DFT results

| Crystal | System | Theory | Remark | Core-level Mo 3d5/2 binding energy (from the Fermi level, calibrated to one measured line) [eV] | Core-level Mo 3d5/2 binding-energy shift (relative to the substrate's own line) [eV] |
|---|---|---|---|---|---|
| clean Mo(110) surface | surface Mo atom (bonded to H and 10 Mo, and to 2 C of the adsorbate; 0.1 Å above the adsorbate-free surface's top heavy atom) beside reacted AlEt3 (split into C4H10Al (on Mo) and C2H5 (on Mo)), surface coverage 0.89 nm⁻² | RPBE ΔSCF on r2SCAN+rVV10 geometries | its lab check passed, but had no case like this; other products may be lower | 227.85 | -0.05 |